Calculated properties

thermal ALD of NiSi on Ni/Si-terminated NiSi(010) (axes b < a < c) from Ni(CH2CHCH2)Cp, then SiHCl3, then H2, doses: 10 Pa for 2 s then 100 Pa for 10 s then 100 Pa for 10 s, with 5 s purges by a mean-field microkinetic model on rev-vdW-DF2 (worse than guessing on published processes) (remark: this model missed its lab check; growth from the precursor alone may be false; the precursor already loosens a ligand as it lands; the model has no sink for the precursor's carbon, so any that stays limits growth; some by-products' volatility is assumed; saturation is unsure, as dense layers rebuild the surface; no growth of NiSi, with solid C favoured; that may be false, as this functional puts deposition too far uphill; a gap in growth may be false, as a full layer can jam in the model) -> net per-cycle Ni growth at 200 °C 0.14 atoms/nm², net per-cycle Si growth at 200 °C 0.069 atoms/nm²